Crystal; Space group; System; Theory; Surface energy [J/m^2]
dhcp La(10-12) slab; -; -; r2SCAN meta-GGA; 0.8
Li11CuMo6O24; P1; (101) surface; r2SCAN meta-GGA; 0.5
Ba2Th3Sn3C(11-21) slab; P63/mcm; -; r2SCAN meta-GGA; 0.8
Ra9Pd6O2; R-3; (0001) surface; r2SCAN meta-GGA; 0.4